PBEsol+D3 gives a (001)-oriented film of LiCaAs (ca. 8 Å thick, outermost calcium exchanged for barium) a theoretical band gap of 0.5 eV.

r2SCAN predicts that the (010) CaScNi₂Al₄ surface [No. 38] (t_film = 10.0 Å) has a theoretical band gap of 0.0 eV.

PBEsol predicts that the (10-11) V₆Fe₇ surface [No. 166] (t_film = 3.9 Å) (remark: doubtful) has a theoretical band gap of 0.0 eV.

HSE06 gives Hf₂ZrN₂O₃ [No. 38] a theoretical band gap of 4.3 eV.

HSE06 predicts that a (001) film of Co2PtNi2 (about 8 Å thick ({110} on the underlying tetragonal axes), with Fe for the outermost Co) has a theoretical band gap of 0.0 eV.

HSE06 gives Nb₃MoRu [No. 63] a theoretical band gap of 0.0 eV.

HSE06 predicts that Nb₅Ni [No. 65] has a theoretical band gap of 0.0 eV.

rev-vdW-DF2 gives the (010) HfPtSi surface [No. 11] (t_film = 3.9 Å) a theoretical band gap of 0.0 eV.

HISS predicts that the (10-10) Y₃Rh₂Au₃ surface [No. 189] (t_film = 6.2 Å) has a theoretical band gap of 0.0 eV.

r2SCAN predicts that the (001) CrCuAl surface [No. 129] (t_film = 8.4 Å) has a theoretical band gap of 0.0 eV.

PBEsol gives CaZn₂O₃ [No. 71] a theoretical band gap of 1.2 eV.

r2SCAN predicts that PbSiGe₃O₉ [No. 188] has a theoretical band gap of 3.6 eV.

HSE06 gives the (0001) Fe₇Co₂ surface [No. 164] (t_film = 21.8 Å) a theoretical band gap of 0.0 eV.

HSE06+D3 predicts that Li₂HfBr₆ [No. 162] has a theoretical band gap of 4.5 eV.

HSE06 predicts that the (10-10) SnGe₃ surface [No. 148] (t_film = 9.0 Å) has a theoretical band gap of 0.0 eV.

LDA gives NaLuO2 [R-3m] a theoretical band gap of 3.6 eV.